Computed values

DFT (PBEsol) predicts that an ordered alloy with indium at a site fraction x = 1/16 on the tungsten sublattice of tungsten (W) (space group Im-3m, #229) (uncharged W15In ordered cell, symmetry Pm-3m) has an average cell edge a reduced to the host unit cell of 3.168 Å.
r2SCAN+rVV10 on rescaled rev-vdW-DF2 geometries predicts that inward migration of fluorine at the Si/Ti-terminated (210) surface of TiSi (axes b < c < a, the most weakly bound atom of an adsorbed layer of 5.1 F atoms/nm² (5 per cell), with the others left on the surface, from its most stable site on the surface to that up to 2.15 Å deep) (remark: not checked against measurements) has an overall barrier height excluding zero-point energy of 2.18 eV.
DD-PBE0 on HSE06 geometries gives La on Zr's site next to interstitial H in HfZrO4 (space group Pc) (polar orthorhombic phase, Hf and Zr in alternate (001) planes, charge -1, spin 1/2, about C1 symmetry, nucleus: Hf with 7 O at 2.06 to 2.23 Å, 3.37 Å from the atom with the most spin) (remark: hardly checked against measurements for such a metal; this charge is never the stable one; the isotropic part lacks core polarization) an A_iso(¹⁷⁷Hf) of 22.9 MHz and an axial part (A∥ − A_iso)/2 of the ¹⁷⁷Hf hyperfine tensor of -0.89 MHz.
PBEsol on r2SCAN geometries predicts that Cd in solid solution in zirconium monocarbide (ZrC) (space group Fm-3m, #225) (element-rich limits at μi = μi(pure element) or where a vacancy formation energy reaches zero, other compounds neglected) (remark: the same calculation in r2SCAN missed its lab check; this route is in doubt) has an equilibrium activation energy for diffusion by the Zr vacancy mechanism, relative to its most stable site (Zr-rich limit) of 11.39 eV and an equilibrium activation energy Q for diffusion via Zr vacancies in the C-rich limit, measured from its lowest-energy site of 8.48 eV.
r2SCAN+rVV10 with PBEsol's Born charges and ε∞ predicts that perovskite BaTiO3 with 1 Zn for Ba in 8 formula units (stress-free, space group P4mm, pseudocubic axes a ≤ b ≤ c, single domain at 0 K and fixed strain) (remark: this method missed its lab check; the cell is polar, so this may be a frozen ferroelectric's response) has a large-signal εr (E ∥ b, ±1 MV/cm) of 114, an induced dielectric polarization P_ind (E ∥ b, 1 MV/cm) of 10.03 μC cm⁻² and a stored energy density ∫E dP from 0 to 1 MV/cm along b of 4.21 J/cm³.
HSE06 ΔSCF on r2SCAN+rVV10 geometries predicts that a C atom (in C8H24N4Ta; bonded to 3 H and N; one of 8 alike) of the adsorbed product of the step Ta(NMe2)5 → Ta(NMe2)4* + NMe2* on pristine p(2×2)-reconstructed Ge(100) with buckled dimers (surface coverage 0.78 nm⁻²) (remark: its lab check passed, but had no case like this; the product may have lower forms) has a C 1s binding energy (referenced to the vacuum level of the adsorbate-free surface, calibrated to one measured line) of 290.80 eV.
r2SCAN+rVV10//rev-vdW-DF2 gives Ir(C2H4)2Cp adsorbed on Ir(111) precovered with 5.6 NH per nm² (surface cell area 1.61 nm²) (remark: the same calculation in rev-vdW-DF2 missed its lab check on clean surfaces; the search may have missed a lower arrangement of the layer; it binds differently on the clean surface) an adsorption energy penalty vs. the clean surface (positive = weaker binding) of 0.28 eV.
RPBE on r2SCAN+rVV10 geometries gives a shorted capacitor of wurtzite AlN (0001) between Pt(111) electrodes (8 cation planes thick, fcc Pt strained to fit the film, abrupt single-domain model, with 1/3 H added for each outermost cation at its top interface, at the bottom electrode) (remark: the same calculation in r2SCAN+rVV10 missed its lab check; an electrode reconstructed; includes any change in the interface's bonding) a switching-induced shift of the electron injection barrier (P away from minus toward the electrode) of 0.02 eV.
TASK on r2SCAN geometries gives AlP (F-43m) with Se on 6.25% of the P sites (1.5×10²¹ cm⁻³) (periodic array of neutral dopants, at the undoped r2SCAN lattice, no spin-orbit coupling) (remark: not checked against measurements) a band velocity at the Fermi surface normalized to the undoped band's (corrected for the dopant array's band folding) of 1.05, an unfolded spectral weight at the Fermi level of 89 %, a projection of the band onto Se atoms at the Fermi surface of 3.9 % and a host band weight on the substitution site before doping (at the Fermi surface) of 2.9 %.
r2SCAN meta-GGA predicts that F migration by the interstitial mechanism in W2C (space group P-31m) (at the highest saddle for diffusion in three dimensions, F next to 4 W and 3 C) has a Bader charge on F of -0.79 e and a Bader atomic volume of fluorine of 7.5 Å^3.
harmonic transition-state theory on RPBE//rev-vdW-DF2 gives RuCl4* dissociation to RuCl3* + Cl* on the Ru/Si termination of CsCl-type RuSi(110), H-precovered at 12.3 nm⁻² (surface cell area 0.97 nm²) (remark: the surface itself rearranges; the layer rearranges into a higher form than its reference, and a lower one may exist; the saddle has no imaginary mode on a rigid slab; may be too fast, as any rise to the separated fragments isn't counted; the reactant is unbound in this method, so this means little) a log₁₀ of the forward rate constant kf (s⁻¹) at 200 °C of 13.0, a log₁₀ of the forward rate constant kf (s⁻¹) at 300 °C of 13.1 and a log₁₀ of the forward rate constant kf (s⁻¹) at 400 °C of 13.1.
RPBE gives S at the (11-24)[1-100] symmetric tilt grain boundary in hcp Ru (1.55 solute atoms per nm²) (remark: the same calculation in r2SCAN missed its lab check) a solute segregation energy from its most stable site in bulk Ru to the most favourable segregation site (negative for exothermic segregation) of -2.22 eV.